yttrium ruthenium boride YRu3B2 (P6/mmm, No. 191), wavelength: 633, thickness: 10
functional: DFT-PBEsol
lowest principal plasma energy: 3.91 eV
⟨ε2^inter⟩ (λ = 800–2500 nm): 45.8

thallium tricyanomethanide (TlC4N3) (P-1, No. 2)
functional: DFT-r2SCAN
static dielectric constant: 7.4

radium hydride RaH2 (P4/nmm, No. 129)
functional: DFT-r2SCAN
calculated bandgap: 2.76 eV

Ta2NbN5 (Cmcm)
functional: the Wannier-Mott model (on r2SCAN's masses and permittivity)
a_exc (Wannier-Mott): 21.5 Å
Wannier-Mott exciton binding energy: 0.033 eV

β-silicon nitride
functional: DFT-r2SCAN
static dielectric constant: 7.7
observed: static permittivity = 7.9 (β, ceramic, 298 K)

LuSI (R-3m, No. 166)
functional: DFT-r2SCAN
lightest principal electron mass: 0.65 m0
electron effective mass in the heaviest direction: 5.39 m0
conduction-band density of states effective mass: 2.28 m0
splitting between the lowest and next conduction bands at the conduction band minimum: 1.21 eV
minimum energy separation to the next conduction band for states near the CBM: 1.04 eV
hole effective mass in the lightest direction: 0.46 m0

calcium thiogallate (CaGa2S4) (Cccm, No. 66)
functional: DFT-r2SCAN
crystal density: 3.29 g/cm3
energy above the convex hull of competing phases: 18 meV atom⁻¹
cohesive energy per atom: 4.10 eV per atom

Cs2LiNbO4 (Cmc21)
functional: DFT-r2SCAN
total magnetic moment per atom: 0.00 Bohr magnetons per atom

SrHBr (P4/nmm)
functional: r2SCAN+rVV10
electron band mass: 0.52 m0

cesium hexafluorostannate (Cs2SnF6) (Fm-3m, No. 225)
functional: DFT-r2SCAN
crystal density: 4.30 g/cm3
cohesive energy per atom: 4.10 eV per atom

LaCdSn2 intermetallic (P4/mmm, No. 123)
functional: DFT-r2SCAN
total DOS at the Fermi energy: 0.53 per eV per atom

CuNi3O4 (Cmmm)
functional: derived from r2SCAN and from harmonic phonons (PBEsol)
harmonic volumetric specific heat at 298 K calculated with PBEsol: 3.88 MJ/(m³·K)

PbZnTi2O6 (R3)
functional: DFT-r2SCAN
E_f: -2.50 eV per atom

bismuth mercury telluride Bi2HgTe4 (R-3m, No. 166)
functional: rev-vdW-DF2
total magnetic moment per atom: 0.00 Bohr magnetons per atom

barium titanium tin oxide Ba2TiSnO6 (Amm2, No. 38)
functional: DFT-r2SCAN
calculated EP at the smallest direct gap: 1.91 eV

LaRu2P2 (I4/mmm)
functional: DFT-r2SCAN
crystal density: 7.53 g/cm3
energy above the convex hull of competing phases: -87 meV atom⁻¹
cohesive energy per atom: 5.81 eV per atom
total DOS at the Fermi energy: 0.54 per eV per atom

NbSeS3 (P-1, No. 2)
functional: r2SCAN+rVV10
largest principal effective mass of holes: 8.30 m0
separation ΔE between the top valence band and the next lower band at the hole band edge: 1.54 eV
minimum energy separation to the next conduction band for states near the CBM: 0.43 eV
smallest direct gap between the top two valence bands near the band edge: 1.01 eV

LiLa3Bi5 intermetallic (P63/mcm, No. 193)
functional: r2SCAN+rVV10
volume per atom: 29.9 Å³ per atom

Mo2Si3As (P4mm)
functional: DFT-r2SCAN
crystal density: 6.96 g/cm3
cohesive energy per atom: 4.97 eV per atom
total DOS at the Fermi energy: 0.317 per eV per atom

vanadium aluminum hydride V5Al2H3 (R-3m, No. 166)
functional: DFT-r2SCAN
crystal density: 5.07 g/cm3
energy above the convex hull of competing phases: 65 meV atom⁻¹
cohesive energy per atom: 3.97 eV per atom
total DOS at the Fermi energy: 0.53 per eV per atom

trirutile zinc antimonate
functional: DD-r2SCANH with spin-orbit coupling
DD-r2SCANH minimum direct gap minus fundamental gap: 0.02 eV

Ga2GeS5 (Imm2, No. 44)
functional: DFT-r2SCAN
E_f: -0.64 eV per atom

titanium cobalt hydride TiCoH3 (Cmcm, No. 63)
functional: DFT-r2SCAN
E_f: -0.31 eV per atom

yttrium dicarbide (YC2) (C2/m, No. 12)
functional: DFT-r2SCAN
logarithmically averaged phonon energy ħω_log: 35.3 meV
electron–phonon coupling constant times mean square phonon energy in r2SCAN: 526 meV²